Computed values

diffusion of B within the plane of the Σ3 (112)/[1-10] symmetric tilt GB of FCC Ir by r2SCAN (remark: this method missed its lab check) => excess energy of B on a substitutional site over the most favorable B configuration there 0.97 eV, energy penalty for interstitial occupancy by B relative to its most stable state there 0.00 eV
B diffusion along the coincidence interface of Cu(111) with N-terminated WC-type TaN(0001), matched at 4:3 surface cells, rotated by 30°, TaN strained by -0.6% and -0.6% by PBEsol (remark: the same calculation in r2SCAN missed its lab check; an idealized interface) => excess energy of B on a substitutional site over the most favorable B configuration there 0.00 eV, energy penalty for interstitial occupancy by B relative to its most stable state there 0.31 eV